Calculated properties

Within r2SCAN+rVV10, CaSnTeO6 (P312) is found to have an incompressibility of 112 GPa.
Within the study of adsorption in HSE06 (starting from r2SCAN+rVV10's structures), the (101) facet of Ag2Al2TeSe3 (C2) (remark: at this coverage) is found to have a HSE06-calculated oxygen adsorption energy ΔE_O of 0.95 eV and a HSE06 adsorption energy difference ΔE_O* − ΔE_S* of 0.69 eV.